Calculated properties

* Eu₂Zn₇Al [P4̄m2], [110] axis strained uniaxially by -1%: MACE-MPA-0 (machine-learned potential) volume per atom 20.0 Å³/atom
* Hf₂TiW₃C₂ [P3m1]: r2SCAN volume per atom 14.9 Å³/atom
* Pb2CdBr6 [P-31m]: rev-vdW-DF2 volume per atom 33.6 Å³/atom
* Cs₂CuAuCl₂Br₄ [I4/mmm], [100] axis strained uniaxially by -2%: PBEsol volume per atom 30.0 Å³/atom